First-principles data

A neutral As atom on Ge's site in clean Ge(111)-(2×2) with adatoms (1.66 nm² cell) was studied in rev-vdW-DF2//r²SCAN+rVV10 (remark: r2SCAN+rVV10 missed its lab check), where its segregation energy from the sixth atomic layer to an adatom's place (negative if favourable) equals -0.34 eV, its segregation energy from the sixth atomic layer to the top atomic layer (a threefold site) (negative if favourable) equals -0.83 eV, its segregation energy from the sixth atomic layer to the second atomic layer (negative if favourable) equals -0.53 eV and its segregation energy from the sixth atomic layer to the third atomic layer (negative if favourable) equals -0.20 eV.
A neutral In atom on Ga's site in clean GaN(000-1)-(2×2) with Ga adatoms (1.05 nm² cell) was studied in rev-vdW-DF2//r²SCAN+rVV10 (remark: r2SCAN+rVV10 missed its lab check), where its segregation energy from the sixth atomic layer to an adatom's place (negative if favourable) equals -1.18 eV, its segregation energy from the sixth atomic layer to the second atomic layer (negative if favourable) equals -1.01 eV and its segregation energy from the sixth atomic layer to the fourth atomic layer (negative if favourable) equals -0.05 eV.